## trigonal HfTe2 [P-3m1, #164]
rev-vdW-DF2 results
D(E) averaged from about 0.2 eV below to about 0.2 eV above E_F: 0.234 states/eV per atom
average band velocity magnitude at E_F: 4.135 10⁵ m/s
Hill-averaged shear modulus G_H: 20.39 GPa
aggregate Young's modulus Y (VRH): 49.24 GPa
C11: 78.61 GPa
C12: 15.79 GPa

## monoclinic HfZrGe2O8 [C2/m, #12]
MACE-MPA-0 (machine-learned potential) results
cell volume per atom: 11.4 A^3/atom